First-principles data

IrSi (Pnma), S migration by the interstitial mechanism, on the way S takes a site of Si and pushes that atom out
functional: r2SCAN+rVV10 on rescaled r2SCAN geometries
remark: not checked against measurements
activation energy for migration in the (100) plane neglecting zero-point energy: 1.86 eV
diffusion barrier in the (100) plane with r2SCAN zero-point correction: 1.83 eV